Simulation summary

## Ni2AuIn (P4/mmm)
LAK results
remark: doubtful
D(E) averaged from about 0.2 eV below to about 0.2 eV above E_F: 0.351 states/eV per atom
Fermi velocity averaged over the Fermi surface: 3.319 10⁵ m/s

## CaLaAuCu (P3m1)
LDA results
D(E) averaged from about 0.2 eV below to about 0.2 eV above E_F: 0.907 states/eV per atom
Fermi velocity averaged over the Fermi surface: 2.767 10⁵ m/s

## HfSeTe (P3m1)
optB88-vdW results
D(E) averaged from about 0.2 eV below to about 0.2 eV above E_F: 0.197 states/eV per atom

## Ag2In3 (P-3m1)
HSE06 results
D(E) averaged from about 0.2 eV below to about 0.2 eV above E_F: 0.341 states/eV per atom

## Au2B (P63/mmc)
PBEsol results
D(E) averaged from about 0.2 eV below to about 0.2 eV above E_F: 0.320 states/eV per atom

## FrAgCuPo2 (I-4m2)
rev-vdW-DF2 results
D(E) averaged from about 0.2 eV below to about 0.2 eV above E_F: 0.445 states/eV per atom

## ZrCu2Zn (Fm-3m)
HSEsol results
D(E) averaged from about 0.2 eV below to about 0.2 eV above E_F: 0.239 states/eV per atom
Fermi velocity averaged over the Fermi surface: 6.852 10⁵ m/s

## ScTiAuGa (P4mm)
LDA results
D(E) averaged from about 0.2 eV below to about 0.2 eV above E_F: 0.871 states/eV per atom
Fermi velocity averaged over the Fermi surface: 2.943 10⁵ m/s